Crystal; System; Functional; Remark; avg. bond length of surface N (CN = 4) [Å]; avg. M–NH₂ bond length (surface NH₂, bound to 1 cation) [Å]; avg. bond length of surface O (CN = 3) [Å]
free-standing AlN (100) thin film of 6 cation layers (body-centred tetragonal, P42/mnm); hkl for a 5.3 × 5.3 × 3.1 Å cell, 2×1 in-plane cell, +2 H₂O per face per 33 Å²; r2SCAN+rVV10; not checked against measurements; 1.90; 1.79; 1.84